Computed values

DFT-PBEsol predicts that Na3In3SeS5 [P31m] (at 1.5 GPa) has a lowest q = 0 optical phonon frequency ν_opt (minus sign if imaginary) of 82.96 cm⁻¹.